Computed values

DFT (PBEsol) gives MoGeSi [F222] a softest optical mode frequency at q = 0 (negative if unstable) of 113.8 cm⁻¹.